First-principles data

PBEsol ΔSCF on r2SCAN+rVV10 geometries run on (101)-oriented α-cristobalite SiO₂ with a single-silanol surface concentration of 4.9 × 10¹⁴ cm⁻², C atom (in C7H11NZr; bonded to 3 H and N; one of 2 alike) of the adsorbed product of the step O-Zr(C5H5)(NMe2)2* + H → O-Zr(C5H5)(NMe2)* + HNMe2 (earlier: ZrCp(NMe2)3 binds at O-H and loses NMe2 as HNMe2), coverage 0.61 per nm² (remark: not checked against measurements; the product may have lower forms) finished: C 1s XPS peak shift on the binding-energy scale, referenced to the C site bonded to 3 H and N in the gas-phase ZrCp(NMe2)3 precursor = -0.47 eV
HSE06 ΔSCF on r2SCAN+rVV10 geometries run on hydroxylated monoclinic HfO₂(1̄11) surface (2.3 terminal OH/nm², 2.3 bridging OH/nm²), C atom (in C4H10O3P; bonded to 2 H, C and P) of reacted BuPO3H2 (split into C4H10O3P (on Hf) and H (on O)), coverage 0.76 per nm² (remark: not checked against measurements; other products may be lower) finished: core-level C 1s binding-energy shift (relative to C bonded to 2 H, C and P in gaseous BuPO3H2) = -0.58 eV
r2SCAN ΔSCF on r2SCAN+rVV10 geometries run on OH-terminated amorphous Al₂O₃ (7.2 OH nm⁻²), C atom (in a molecule with no bond to the surface; bonded to H, C and S; one of 2 alike) of intact adsorbed thiophene, coverage 0.90 per nm² (remark: not checked against measurements; one small patch, and a learned potential made the glass; the surface is metastable, as it has a lower form; a bond of the surface opens) finished: core-level C 1s binding-energy shift (relative to C bonded to H, C and S in gaseous thiophene) = -0.84 eV, initial-state part of the C 1s shift (relative to C bonded to H, C and S in gaseous thiophene) = 0.05 eV, final-state (screening) part of the C 1s shift (relative to C bonded to H, C and S in gaseous thiophene) = -0.89 eV
PBEsol ΔSCF on r2SCAN+rVV10 geometries run on clean Ru(0001), C atom (in C4H10NSi; bonded to 3 H and C) of reacted SiH3(NEt2) (split into C4H10NSi (on Ru) and 3 × H (on Ru)), coverage 0.99 per nm² (remark: not checked against measurements; other products may be lower; the hole is probably overscreened in this small cell; a charge-transfer final state, so the main line may lie higher) finished: core-level C 1s binding-energy shift (relative to C bonded to 3 H and C in gaseous SiH3(NEt2), after adding the adsorbate-free surface's work function) = -0.30 eV
PBEsol ΔSCF on r2SCAN+rVV10 geometries run on distorted cubic TaN(100) without adsorbates, C atom (bonded to 3 H and Si, and to Ta of the surface) of intact adsorbed SiMe2(NMe2)2, coverage 0.65 per nm² (remark: not checked against measurements; the thin slab distorts; the surface is metastable, as it has a lower form; partly dissociated, with a bond stretched by over 18%; the slab is probably too thin, so it may be 0.4 eV off) finished: C 1s core-level shift (CLS) referenced to C with 3 H and one Si as neighbors in the free SiMe2(NMe2)2 molecule, with the adsorbate-free substrate's work function added = -0.93 eV
PBEsol ΔSCF on r2SCAN+rVV10 geometries run on Mo(110) with half a monolayer of O adsorbed at three-fold hollows in a (2×1) pattern, C atom (in C2H6Ga; bonded to 3 H and Ga; one of 2 alike) of reacted GaMe3 (split into C2H6Ga (on O) and CH3 (on Mo)), coverage 0.89 per nm² (remark: not checked against measurements; other products may be lower) finished: ΔEB(C 1s) relative to gas-phase TMGa (C bound to 3 H and Ga), with Φ of the adsorbate-free surface added to the adsorbate's EB = -0.59 eV
PBEsol ΔSCF on r2SCAN+rVV10 geometries run on Si(100)-(2×1):H,OH with one of each on every dimer and all OH along the same edge of the row, C atom (in C6H16HfN2; bonded to 2 H, N and C; one of 2 alike) of the adsorbed product of the step O-H* + O-Hf(NEtMe)3* → (O)2Hf(NEtMe)2* + HNEtMe (earlier: Hf(NEtMe)4 binds at O-H and loses NEtMe as HNEtMe), coverage 0.85 per nm² (remark: not checked against measurements; the product may have lower forms) finished: ΔBE(C 1s) vs. gas-phase TEMAHf (reference C bonded to 2 H, N and C) = -0.56 eV
HSE06 ΔSCF on r2SCAN+rVV10 geometries run on OH-terminated amorphous InGaZnO₄ (6.9 OH nm⁻²), C atom (in C8H25N4Sn; bonded to 3 H and N; one of 8 alike) of reacted Sn(NMe2)4 (turned into C8H25N4Sn (with H from the slab, on Ga and O)), coverage 0.86 per nm² (remark: not checked against measurements; one small patch, and a learned potential made the glass; the surface is metastable, as it has a lower form; other products may be lower) finished: C 1s core-electron binding energy shift (ΔCEBE) relative to C attached to 3 H and one N in gaseous Sn(N(CH3)2)4 = -0.14 eV